Sc-Rh-Pd-Sn compound Sc3Rh2PdSn3 (space group P-62m, hexagonal) by r2SCAN meta-GGA -> density of states at the Fermi level with spin-orbit coupling 0.25 per eV per atom
lead nickel fluoride PbNi2F6 (space group P-31m, trigonal) by r2SCAN+U -> splitting between the top valence band and the next same-spin band 0.32 eV
Ba-Pd-Au compound Ba2Pd5Au5 (space group Pmmm, orthorhombic) by r2SCAN meta-GGA -> average Bader volume of Ba 24.4 Å3, average Bader volume of Pd 19.3 Å3, average Bader volume of Au 20.7 Å3
Hf-Ir-Zn compound HfIr6Zn5 (space group Cmmm, orthorhombic) by r2SCAN meta-GGA -> mean imaginary dielectric constant ε₂ due to interband transitions at wavelengths of 800 to 2500 nm 24
mercury gallium aluminum sulfide HgGaAlS4 (space group I-4, tetragonal) by r2SCAN meta-GGA -> 3p orbital population per S atom (occupied states) 4.7, mean energy of the filled sulfur 3p states measured from the valence band edge -2.02 eV
Ba3Fe2O8 (space group C2/m) by HSE06 hybrid DFT -> calculated minimum vertical gap between the valence and conduction bands 1.93 eV
CaMg4Zn2 (space group Cmmm) by r2SCAN meta-GGA -> incompressibility 42 GPa
L21 UAu2In by r2SCAN meta-GGA -> L* value 81, a* value 2, CIELAB b* (+ yellow, − blue) 13, CIE 1976 a,b chroma 13
calcium manganese fluoride CaMn2F6 (space group P42/mnm, tetragonal) by r2SCAN+U -> electron effective mass in the ab plane 0.58 m_0, m_e* along c 0.55 m_0
CsSrPSe4 (space group P21/m) by r2SCAN+rVV10 -> calculated minimum vertical gap between the valence and conduction bands 1.90 eV
rubidium thallium nickel bromide RbTlNiBr6 (space group P312, trigonal) by r2SCAN+U+rVV10 -> effective hole mass parallel to the ab plane 2.7 m_0
CsNaTcCl6 (space group P-31c) by r2SCAN+rVV10 -> mean atoms-in-molecules (AIM) charge on Cs 0.90 e, mean atoms-in-molecules (AIM) charge on Na 0.88 e, mean atoms-in-molecules (AIM) charge on Tc 1.75 e, mean atoms-in-molecules (AIM) charge on Cl -0.59 e